First-principles data

Formula; System; Functional; Remark; ⁶⁷Zn NQCC (C_Q) [MHz]
low-density amorphous InGaZnO4 (4.75 g/cm³); Zn atom (bonded to 4 O at 1.90 to 2.10 Å), defect-free, quenched sample 2; LAK on r²SCAN geometries; "such values missed their lab check; a learned potential made the glass"; 34.6